First-principles data

polar orthorhombic (Pca21) Hf0.5Zr0.5O2 with Y on 6.25% of the cation sites and compensating vacancies on 1.56% of the O sites, (111) film at 0% biaxial strain, one quasi-random Hf15Zr15Y2O63 cell, uniform polarization reversal with oxygen crossing the cation planes, through Pbcm | r2SCAN meta-GGA (remark: not checked against measurements) | activation barrier for ferroelectric switching: 159.2 meV per formula unit | energy offset of the reversed-polarization state from the starting state, without dopant migration: 3.7 meV per formula unit | c-axis spontaneous polarization, half the polarization change on switching: 67.7 μC/cm²
wurtzite-type GaN with calcium substituted on 12.5% and hafnium on 12.5% of the cation sites, zero pressure, single Ga36Ca6Hf6N48 SQS realization, lowest switching path found with all atoms free to move independently, 48 f.u. | r2SCAN meta-GGA (remark: not checked against measurements) | activation barrier for ferroelectric switching: 71.7 meV per formula unit
polar orthorhombic (Pca21) HfO2 with Sc on 12.5% of the cation sites and F on 6.25% of the anion sites, zero pressure, single Hf28Sc4O60F4 SQS realization, lowest switching path found with all atoms free to move independently, 32 f.u. | r2SCAN meta-GGA (remark: not checked against measurements) | activation barrier for ferroelectric switching: 52.5 meV per formula unit
wurtzite GaN with Y on 16.7% of the cation sites, (0001) film at +1% biaxial strain, one quasi-random Ga40Y8N48 cell, lowest unconstrained path found for polarization reversal in 48 formula units | DFT-LDA (remark: not checked against measurements) | activation barrier for ferroelectric switching: 86.9 meV per formula unit
polar orthorhombic (Pca21) ZrO2 with Ce on 6.25% of the cation sites, (111) film at +3% biaxial strain, one quasi-random Zr30Ce2O64 cell, uniform polarization reversal through the tetragonal structure | r2SCAN meta-GGA (remark: not checked against measurements; probably an upper bound; the tetragonal structure is distorted) | activation barrier for ferroelectric switching: 6.7 meV per formula unit
wurtzite-type AlN with calcium substituted on 4.17% and vanadium on 2.08% of the cation sites, zero pressure, single Al45Ca2VN48 SQS realization, lowest switching path found with all atoms free to move independently, 48 f.u. | r2SCAN meta-GGA (remark: not checked against measurements) | activation barrier for ferroelectric switching: 81.5 meV per formula unit
wurtzite GaN with Sc on 50% of the cation sites, with the dopants filling whole columns along c, stress-free, Ga24Sc24N48 cell, lowest unconstrained path found for polarization reversal in 48 formula units | r2SCAN meta-GGA (remark: not checked against measurements) | activation barrier for ferroelectric switching: 67.8 meV per formula unit
strontium-doped ZrO2 in the polar Pca2_1 phase, Sr on 3.12% of cation sites with compensating V_O on 1.56% of O sites, (111)-oriented film at -1% epitaxial strain, biaxial, one Zr31SrO63 special quasirandom structure, uniform switching through the t-phase | DFT-LDA (remark: not checked against measurements) | activation barrier for ferroelectric switching: 38.7 meV per formula unit | energy offset of the reversed-polarization state from the starting state, without dopant migration: 29.1 meV per formula unit | c-axis spontaneous polarization, half the polarization change on switching: 52.4 μC/cm²